DFT results

Q: What does optB86b-vdW on r2SCAN geometries give for ruthenium diffusion by exchange with a vacancy in molybdenum phosphide (MoP) (P-6m2, no. 187) (substituting for P, as a complex with a vacant P site) (remark: not checked against measurements; the host rearranges differently round the pair and the lone vacancy)?
A: The solute–vacancy binding energy (positive = attractive) is 0.97 eV.

Task: estimate the optB88-vdW//rev-vdW-DF2 result for cyclo[C(CH2CH3)(SiCl)CHCHCHCH] adsorbed on δ-phase Ni2Si(100) with Ni termination (axes b < a < c) (remark: the same calculation in rev-vdW-DF2 missed its lab check).
Answer: formation energy ΔE_f with respect to gaseous CH4, SiH4, HCl and H2 3.98 eV

Task: estimate the r2SCAN+rVV10 result for a (11-20) slab in vacuum with 10 cation layers cleaved from bulk wurtzite ZnO (space group P6_3mc) (surface oxygen replaced by fluorine (2 F per O), 1 O exchanged per side per 29 Å²) (remark: not checked against measurements).
Answer: layer-averaged cation Bader charge (cation layer 1 from the surface, mean of top and bottom) 1.34 e, layer-averaged cation Bader charge (cation layer 2 from the surface, mean of top and bottom) 1.28 e, layer-averaged cation Bader charge (cation layer 3 from the surface, mean of top and bottom) 1.27 e, layer-averaged cation Bader charge (cation layer 4 from the surface, mean of top and bottom) 1.27 e and layer-averaged cation Bader charge (cation layer 5 from the surface, mean of top and bottom) 1.27 e

Task: estimate the PBEsol + defect scattering theory result for off-center N on Al's site in Ru2Al3 (I4/mmm) (the 4e Al site) (remark: not checked against measurements).
Answer: Δρ_0,avg/c in the dilute limit 22.3 μΩ cm per at.%

Task: estimate the r²SCAN result for a vacancy of La in rhombohedral LaAlO3 (R-3c) (in its lowest form at each charge) (remark: rough, as the host's stress is far from linear; not checked against measurements).
Answer: relaxation volume ΔV_rel of the -3 charge state, Fermi energy at the valence band edge -0.2 Å^3, trace of the relaxation volume tensor for q = -3, E_F at the CBM 2.6 Å^3, dΔE_f/dε for (001) in-plane biaxial strain (positive in tension), q = -3, ε_F = 0 at the VBM 54 meV/% and strain derivative of the defect formation energy under uniaxial tension along [100], charge state -3, Fermi level at the VBM 12 meV/%

Task: estimate the ωB97M-V/SMD//B3LYP-D4 result for the aqueous reaction of H3PO4 with Si(NH2)F2–NH2 (a molecular model of silicon nitride) to cleave the Si–N linkage (plus 3 explicit H2O, etchant conc. 1 M, proceeding associatively) (remark: this method missed its lab check; ωB97M-V's Si-N barriers are far below those from measured etch rates).
Answer: overall free-energy barrier ΔG‡ (25 °C, largest climb from the reactants or any earlier minimum) 54.6 kJ mol⁻¹ and log10 k (Eyring, per bond, k in s⁻¹, 25 °C, 1 M etchant) 3.2

Q: What does PBE0-D3(BJ)//ωB97X-D3(BJ) give for gaseous Mo(PMe3) (name: (trimethylphosphine)molybdenum) (remark: a ground state's spin is unsure)?
A: The septet → quintet electronic energy change ΔE_el is 0.47 eV.

Q: What does DD-RSH-CAM give for the point defect Li_i in 3C-SiC (F-43m, no. 216) (remark: a lower state may be missing; this method missed its lab check)?
A: The highest stable defect charge state is 1 e and the lower end of the stable charge-state range is 0.00 e.

Q: What does HSE give for the point defect Fe_i in gallium aluminum nitride (GaAl7N8) (Cm, no. 8) (ordered alloy) (remark: a lower state may be missing; this method missed its lab check on levels)?
A: The ZPL energy for hole capture by the 0 charge state is 3.99 eV, the lattice relaxation energy for hole capture by the 0 charge state is 1.15 eV, the luminescence band maximum for radiative capture of a hole by the defect with charge 0 is 2.84 eV and the FWHM at 300 K of the luminescence from hole capture by a centre of charge 0 is 0.67 eV.

Q: What does ωB97M-V//ωB97X-D3(BJ) give for the gas-phase dissociative ionization e⁻ + TiCl3(NMe2) → TiCl3 + NMe2⁺ + 2 e⁻ (remark: not checked against measurements; a ground state's spin is unsure; the ion is taken intact, though it has a lower isomer)?
A: The thermochemical onset at 0 K is 11.71 eV.

Q: What does PBEsol on r2SCAN+rVV10 geometries give for a free-standing (111) film of 3 cation layers cut from non-polar orthorhombic (Pbcn) Hf0.5Zr0.5O2 (indexed on a 4.9 × 5.7 × 5.2 Å cell, Hf and Zr in alternate planes, bare) (remark: not checked against measurements; it may have no barrier to the lower form; only metastable)?
A: The surface energy per unit area (mean of both faces) is 1.29 J/m2, the energy difference E − E_m (m: bulk monoclinic P21/c phase) is 792.9 meV per cation and the vacuum-level difference ΔE_vac between the two sides (absolute value) is 0.08 eV.

Task: estimate the r2SCAN+rVV10 result for PH3 on free-standing monolayer MoS2 with 1/16 of the top-layer S atoms removed (0.72 intact molecules per nm²) (remark: not checked against measurements).
Answer: ΔE_ads (negative means binding) -0.23 eV

Task: estimate the r2SCAN with HSE06 band edges result for the point defect Na_i in Si (at the chemical-potential limit giving the lowest formation energy, Δμ(Na) = -0.14 eV (elemental reference)) (remark: a lower state may be missing; not checked against measurements).
Answer: formation energy in the +1 charge state with the Fermi level at the valence band maximum 1.09 eV and midgap formation energy 1.66 eV

Q: What does r2SCAN + T-matrix and Boltzmann transport give for the point defect Au_Ga in gallium arsenide (GaAs) (charge state -2, free-carrier scattering neglected, defect concentration 1 × 10²⁰ cm⁻³) (remark: this method missed its lab check on dopants that give free carriers; the defect's scattering is probably a little low)?
A: The lattice thermal conductivity κ_L at 200 K is 28.8 W m⁻¹ K⁻¹, the lattice thermal conductivity κ_L at 400 K is 17.1 W m⁻¹ K⁻¹ and the lattice thermal conductivity κ_L at 600 K is 12.2 W m⁻¹ K⁻¹.

Task: estimate the harmonic transition-state theory on RPBE//rev-vdW-DF2 result for the CH2CH* fragmentation step giving CH2* + CH* on an Rh(211) slab.
Answer: log10 of the forward rate coefficient in s⁻¹ at 200 °C 1.3, log10 of the forward rate coefficient in s⁻¹ at 300 °C 3.3, log10 of the forward rate coefficient in s⁻¹ at 400 °C 4.7 and common logarithm of the rate constant of the back reaction in s⁻¹ per site, at 300 °C and unit coverages 1.7

Q: What does r2SCAN-D4//ωB97X-D3(BJ) give for gaseous HfMe(NMe2) (name: (dimethylamido)(methyl)hafnium) (remark: not checked against measurements; more diffuse functions might bind the anion more)?
A: The first VDE of the corresponding monoanion is 0.35 eV.

Q: What does rev-vdW-DF2//r2SCAN+rVV10 give for SiPh(OMe)3 adsorbed on bare Cu2O(111) (coverage 0.81 per nm², intact) (remark: not checked against measurements; the surface is metastable, as it has a lower form)?
A: The ΔE_ads (negative means binding) is -1.97 eV.

Q: What does transition-state theory on optB88-vdW//r2SCAN+rVV10 give for the reaction C6H4N3* + H* → benzotriazole at a full inhibitor layer of benzotriazole (bound by benzotriazole + NH2* → C6H4N3* + NH3; 3.4 per nm²) on a-Si3N4 with 4.3 NH2/nm² and 4.3 NH/nm² (slab cell with a surface area of 1.16 nm²) (remark: r2SCAN+rVV10 missed its lab check on layers' densities and losses; its edge-sharing tetrahedra may be unusually reactive; one patch of a glass that a learned potential made; the products lie above the transition state; the saddle may be that of another motion; the slab has a lower form)?
A: The forward activation energy from the Arrhenius equation at 250 °C is 2.98 eV and the 250 °C rate constant in the forward direction, as log10(k/s⁻¹) is -15.1.

Task: estimate the RPBE on rescaled r2SCAN geometries result for a free-standing 0.43 nm thick (0001) film of TaN (P-6m2) (3 atomic layers, both faces Ta-terminated) (remark: not checked against measurements).
Answer: excess energy with respect to bulk at 0 K with metallic tantalum as the reference for surplus atoms 0.920 eV/atom and 0 K surface excess energy per nominal area with a metallic Ta reservoir for off-stoichiometric atoms 2.91 J/m2

Task: estimate the r2SCAN-D4/SMD//B3LYP-D4 with no outer waters result for the aqueous conversion of [Ce(SO4)2(H2O)6]⁻ (tricapped trigonal prismatic, doublet, ligand bound by 3 sulfuryl O) to [Ce(SO4)2(H2O)7]⁻ (capped square antiprismatic, doublet, ligand bound by 2 sulfuryl O) (balanced by liquid water; ligand, in any protonation state: sulfate) (remark: not checked against measurements; Ce's f orbital was held fixed, which can move it by several kJ/mol).
Answer: standard-state Gibbs free energy change (25 °C) 13.8 kJ mol⁻¹

Q: What does HISS give for the O-site Cl dopant in amorphous InGaZnO (In/Ga/Zn = 10/1/1) (O site, originally CN = 3 with r(O–Ga) = 1.86, 1.87 Å and r(O–Zn) = 1.97 Å, E_C − E_F = 0, w.r.t. ½Cl2 and ½O2) (remark: a learned potential made the glass; not checked against measurements; one site in one model; includes a lasting rearrangement of the glass)?
A: The formation energy at charge +1 is 1.15 eV.

Q: What does harmonic transition-state theory on RPBE//rev-vdW-DF2 give for the reaction TiI4* → TiI3* + I* on Si/Ti-terminated Ti5Si3(0001) (remark: its magnetic state may differ from rev-vdW-DF2's; the program warned about an electronic state; the barrier may be far too high, as the path may not begin at the reactant's lowest pose; it probably has a faster way to split)?
A: The log10 of the forward rate coefficient in s⁻¹ at 200 °C is 8.4, the log10 of the forward rate coefficient in s⁻¹ at 300 °C is 9.1, the log10 of the forward rate coefficient in s⁻¹ at 400 °C is 9.6, the common logarithm of the rate constant of the back reaction in s⁻¹ per site, at 300 °C and unit coverages is -11.5 and the log10 of the reaction probability per incident gas molecule at 300 °C is 0.0.

Task: estimate the r2SCAN+rVV10 result for Y-doped m-ZrO2 (P21/c), 12.5 cat% Y, with 3.12% compensating O vacancies (fully relaxed, single Zr28Y4O62 SQS).
Answer: mean Born dynamical charge of Y 3.95 e, mean Born dynamical charge of Zr 5.22 e and mean Born dynamical charge of O -2.61 e

Task: estimate the rev-vdW-DF2 result for pseudomorphic Pt on TiN(111) with 1 ML O in place of the next N layer (remark: the same calculation in r2SCAN+rVV10 missed its lab check on wetting; an idealized termination).
Answer: energy cost per film atom of growing monolayer 1 from strain-free bulk metal (negative when wetting is favoured) 1.83 eV, energy per atom to add ML 2, referenced to strain-free bulk metal 0.02 eV, energy per atom to add ML 3, referenced to strain-free bulk metal 0.03 eV and difference in surface energy between the 1 ML-covered and clean substrate, film atoms referenced to the bulk metal 3.79 J/m2